DFT results

C in place of O with additional H near the interface of amorphous SiO$_2$ atop amorphous InGaZnO$_4$ in model 2 (z = 1.9 Å into amorphous InGaZnO$_4$, with z = 0 at interface 1) was studied in HISS (remark: one site in one model; a metastable level in HSE06; includes a wider rearrangement of the stack; an unsure charge correction; its depth differs with its charge; the same calculation in HSE06 missed its lab check), where its Fermi level above the amorphous InGaZnO$_4$ VBM at which charge states +4 and +3 have equal formation energy equals 2.39 eV.
Within HSE06, Zn on Al's site near the interface of amorphous Al2O3 on amorphous InGaZnO4 (0.9 Å into the amorphous Al2O3 from interface 1, at a site bonded to 4 O) (remark: one site in one model; a metastable level; the glass itself may hold the carrier; includes a wider rearrangement of the stack; not converged with the cell's size; this method missed its lab check) is found to have a Fermi level above the amorphous InGaZnO$_4$ VBM at which charge states 0 and -1 have equal formation energy of 0.96 eV, a conduction band minimum of amorphous InGaZnO$_4$ minus the (0/-1) charge transition level of 1.66 eV, a Fermi level above the amorphous Al$_2$O$_3$ VBM at which charge states 0 and -1 have equal formation energy of 0.61 eV and a conduction band minimum of amorphous Al$_2$O$_3$ minus the (0/-1) charge transition level of 4.83 eV.